Within a mean-field microkinetic model on RPBE//rev-vdW-DF2 (worse than guessing on published processes), thermal ALD of NiAl on Al/Ni-terminated NiAl(110) from Ni(tmeda)Cl2, then Al(CH3)3, then H2 (doses: 10 Pa for 2 s then 100 Pa for 10 s then 100 Pa for 10 s, with 5 s purges, tmeda: tetramethylethylenediamine) (remark: this model missed its lab check; the model has no sink for the precursor's carbon, so any that stays limits growth; the precursor may be bound too weakly, as this method favours another spin; no growth of NiAl; that may be false, as this functional puts deposition too far uphill) is found to have a net growth per cycle (GPC) of Al at 100 °C of 0.00 atoms/nm² and a net growth per cycle (GPC) of Ni at 100 °C of 0.00 atoms/nm².

H at an interstitial site (Hᵢ) in alpha-AlF₃ was studied in r2SCAN, where its net atomic charge of H from Bader analysis, defect charge state +1 equals 0.74 e, its net atomic charge of H from Bader analysis, defect charge state 0 equals 0.03 e and its net atomic charge of H from Bader analysis, defect charge state -1 equals -0.76 e.

Within PBEsol + Boltzmann transport with a constant mean free path, H-phase Ti₂CS (r2SCAN-relaxed structure) (remark: the same calculation in r2SCAN missed its lab check) is found to have an ordinary RH (B ∥ a, B → 0, 295 K) of -20.6 ×10⁻¹⁰ m³/C, an ordinary part of the weak-field Hall coefficient at 295 K for H//c (RH < 0 if electron-like) of -7.37 ×10⁻¹⁰ m³/C and a directionally averaged low-field Hall coefficient R0 at T = 295 K of -16.2 ×10⁻¹⁰ m³/C.

The reaction F(g) → F(surface) on InP (110) surface, bare before adsorption, with 12.2 × 10¹⁴ F atoms/cm² adsorbed (periodic surface cell, 1.47 nm² in area) was studied in rev-vdW-DF2//r2SCAN+rVV10 (remark: r2SCAN+rVV10 missed its lab check on metals; a rebuilt layer, which a real surface needn't reach), where its average reaction energy from zero to this coverage equals -4.46 eV.